{"compound": "rock-salt ZrC", "space_group": "Fm-3m", "method": "PET-OMat, Reuss's bound at 300 K, on a structure that the potential relaxed and DFT didn't", "bulk modulus B0 [GPa]": 207, "experiment": "bulk modulus 206 GPa (298 K)"}